Calculated properties

1. Be₃CaO₄ (space group I-42m): r2SCAN+rVV10 shear modulus (Hill average) 64.61 GPa, Young's modulus (Hill average) 170.9 GPa, elastic constant C11 308.9 GPa, elastic constant C12 127.2 GPa, elastic constant C13 144.6 GPa
2. NiAl (space group P4/mmm), on the lattice of TiAl: EAM (force field) shear modulus (Hill average) 8.71 GPa, Young's modulus (Hill average) 24.56 GPa, elastic constant C11 68.02 GPa, elastic constant C12 42.13 GPa, elastic constant C13 36.77 GPa, elastic constant C33 48.13 GPa [measured: unstrained NiAl (B2, Pm-3m): shear modulus = 71.5 GPa (298 K); unstrained NiAl (Pm-3m): Young's modulus = 188 GPa (polycrystal, 298 K)]
3. Li₂PbSrH₆ (space group P4/mmm): PET-OMat-S (machine-learned potential) shear modulus (Hill average) 34.31 GPa, Young's modulus (Hill average) 82.27 GPa, elastic constant C11 96.51 GPa, elastic constant C12 20.17 GPa, elastic constant C13 20.82 GPa, elastic constant C33 93.20 GPa
4. SrAs₂O₆ (space group P-31m): vdW-DF shear modulus (Hill average) 52.80 GPa, Young's modulus (Hill average) 134.6 GPa, elastic constant C11 228.8 GPa, elastic constant C12 86.82 GPa, elastic constant C13 46.46 GPa